Calculated properties

Q: What does LAK on r2SCAN geometries give for an H atom (neighbours Zn at 1.71 Å (which has 3 O), In at 1.94 Å (5 O); nearest O at 2.67 and 2.74 Å) at interstitial H (charge -1; as H on metal; nearest metals Zn at 1.7 Å, In at 1.9 Å, Ga at 2.9 Å, In at 3.1 Å and Ga at 3.5 Å) in a-InGaZnO4 (cooling rate 270 K/ps) (remark: such values missed their lab check, which had only other elements; a learned potential made the glass; usually not the lowest form at this charge; includes a lasting rearrangement of the glass)?
A: The C_Q(²H) is 0.051 MHz and the η (EFG) is 0.47.